DFT results

At the r²SCAN level, ε-FeSi ((001) plane strained biaxially by +2%) shows a V/N of 11.0 Å3/atom.

At the r²SCAN level, Li3NbSeTe3 in R3m shows a minimum optical phonon frequency ω$_{min}$ at the Γ point (imaginary modes negative) of -80.95 cm^-1.

According to r2SCAN+rVV10, Mg4MnSe2Te3 in Imm2 (remark: not the ground state) has a computed electronic band gap of 1.74 eV.

At the HSE12s level, Au$_{4}$HfMn in P4/mmm shows a V/N of 18.0 Å3/atom.

According to PBEsol, Ge$_{3}$Mg$_{2}$S$_{3}$Se$_{2}$ in R$\bar{3}$m has a single-crystal elastic constant C13 of 47.37 GPa, a single-crystal elastic constant C33 of 110.4 GPa, a single-crystal elastic constant C44 of 51.85 GPa, a ν$_{VRH}$ of 0.245, a polycrystalline longitudinal elastic wave velocity v$_{l}$ of 5.400 km s⁻¹ and a polycrystalline transverse sound velocity of 3.137 km s⁻¹.

At the WC level, ordered Mg$_{0.25}$Zn$_{0.25}$Hg$_{0.5}$S in I$\bar{4}$2m (in the MgCdHg$_{2}$S$_{4}$ lattice) shows a computed electronic band gap of 0.59 eV.

According to r²SCAN, PtPdGeSi in Pmn21 has a calculated density of 10.68 g/cm³, an average nearest-neighbor distance ⟨d$_{NN}$⟩ of 2.448 angstrom, a lattice constant a of 3.577 angstrom, a lattice parameter b of 5.739 angstrom, a lattice parameter c of 6.092 angstrom and an average distance from the Pd site to its 10 nearest neighbors of 2.714 angstrom.

According to PBEsol, Ge$_{2}$Ta in P6$_{2}$22 (shear strain of +1.5% between the [0001] and [1$\bar{1}$00] directions) (remark: without LO-TO splitting) has a highest Γ-point phonon frequency of 251 cm^-1.